DFT results

Q: What does transition-state theory on rev-vdW-DF2//r2SCAN+rVV10 give for (cyclopentadienyl)tris(dimethylamido)hafnium adsorbed on a full inhibitor layer of aniline (bound by aniline → C6H6N* + ½ H2; 2.0 per nm²), less one molecule per cell, on clean W(110) surface (A = 1.48 nm² per cell) (remark: not checked against measurements; with estimated vibrations)?
A: The Arrhenius E<sub>a</sub> for molecular desorption at 250 °C is 2.01 eV, the log10(k<sub>des</sub>/s⁻¹) for molecular desorption at 150 °C is 0.0, the log10(k<sub>des</sub>/s⁻¹) for molecular desorption at 250 °C is 4.6 and the log10(k<sub>des</sub>/s⁻¹) for molecular desorption at 350 °C is 7.7.

Task: estimate the ωB97X-D3(BJ) result for gaseous SbS2 (name: antimony disulfide).
Answer: central atom–ligand distance d(Sb–S) 2.205 Å and S-Sb-S bond angle 125 degrees

Q: What does ωB97M-V//ωB97X-D3(BJ) give for gaseous MoCl4(PMe3)2⁻ (anion of: tetrachlorobis(trimethylphosphine)molybdenum)?
A: The ground-state spin multiplicity (2S + 1) is 4.

Q: What does PBE0-D3(BJ) give for the gas-phase reaction Si(vinyl)4 → SiH(vinyl)3 + C2H2 (remark: not checked against measurements)?
A: The single-step enthalpy barrier at 298 K is 370.6 kJ mol⁻¹ and the molar entropy of activation for one step at 298 K and 1 bar is 2 J/(mol K).

Q: What does r2SCAN+rVV10 give for iPrOH adsorbed on amorphous Al2O3 with 7.2 OH per nm² (associative (non-dissociative) adsorption at 0.90 nm⁻²) (remark: one small patch, and a learned potential made the glass; the surface is metastable, as it has a lower form)?
A: The adsorption-induced deformation energy of the surface is 0.35 eV, the adsorbate deformation energy is 0.09 eV, the interaction energy of the strained adsorbate and surface in the distortion/interaction analysis is -1.68 eV and the E<sub>ads</sub>,nl (nonlocal dispersion part of the adsorption energy) is -0.29 eV.

Task: estimate the HSE06 on r2SCAN+rVV10 geometries result for Al-doped rutile TiO<sub>2</sub> with 2 Al replacing Ti and 1 O vacancy per 16 formula units (lowest-energy configuration found, (101) film epitaxially strained to IrO<sub>2</sub>, space group Cm) (remark: not checked against measurements; the rutile cell can't hold a distortion that may lower it; functionals give different space groups; for one orientation of the dopants).
Answer: computed VBM–CBM gap 3.55 eV

Q: What does PBE0-D3(BJ) give for gaseous RhCp(C2Me2)(CO) (C2Me2: 2-butyne)?
A: The shortest Rh–C bond distance between the central atom and a ligand is 1.816 Å, the maximum Rh-C distance between the central atom and its ligands is 2.307 Å, the q(Rh) of the central atom, IAO is 0.64 e and the QTAIM charge on the central Rh is 0.49 e.

Task: estimate the PBE0-D3(BJ)//ωB97X-D3(BJ) result for the gas-phase ion-pair formation e⁻ + AlH2(nPr) → AlH(nPr)⁺ + H⁻ + e⁻ (remark: not checked against measurements).
Answer: thermochemical onset at 0 K 9.06 eV

Task: estimate the transition-state theory with Eckart tunneling on ωB97M-V//ωB97X-D3(BJ) result for the gas-phase abstraction Co(tmeda)Cl2 + CH3 → Co(tmeda)Cl + CH3Cl (tmeda: tetramethylethylenediamine) (remark: not checked against measurements).
Answer: log₁₀ of the second-order rate constant (cm³ molecule⁻¹ s⁻¹) in the infinite-pressure limit at 100 °C -27.5, log₁₀ of the second-order rate constant (cm³ molecule⁻¹ s⁻¹) in the infinite-pressure limit at 200 °C -24.7, log₁₀ of the second-order rate constant (cm³ molecule⁻¹ s⁻¹) in the infinite-pressure limit at 300 °C -22.9 and log₁₀ of the second-order rate constant (cm³ molecule⁻¹ s⁻¹) in the infinite-pressure limit at 400 °C -21.5

Q: What does a collision-limit estimate on CCSD(T)//PBE0-D3(BJ) give for the gas-phase reaction HfI(OMe)3 → HfI(OMe)2 + OMe (remark: not checked against measurements)?
A: The log10 of the upper limit to the high-pressure-limit rate constant (s⁻¹) at 200 °C is -36.7, the log10 of the upper limit to the high-pressure-limit rate constant (s⁻¹) at 300 °C is -26.9 and the log10 of the upper limit to the high-pressure-limit rate constant (s⁻¹) at 400 °C is -19.9.

Q: What does r2SCAN+rVV10//rev-vdW-DF2 give for CH3CH2O adsorbed on Mo(110) precovered with 2.7 CH2CHCH2 per nm² (1.12 nm² cell) (remark: the same calculation in rev-vdW-DF2 missed its lab check on clean surfaces)?
A: The formation energy referenced to gas-phase CH<sub>4</sub>, H<sub>2</sub>O and H<sub>2</sub> is 0.14 eV and the ΔE<sub>ads</sub> relative to the clean surface (positive = weaker adsorption) is 0.28 eV.

Q: What does r2SCAN+rVV10 give for wurtzite ZnO(10-10) (initially clean) at a coverage of 4.5 HCl/nm² (surface area of 1.34 nm² per cell) (remark: from a provisional projection)?
A: The initial-state average ICOHP of the back bonds to Zn left unbroken, for surface O that gains 1 added H neighbors is -2.56 eV and the final-state average ICOHP of the unbroken back bonds to Zn of surface O atoms having 1 added H neighbors is -1.66 eV.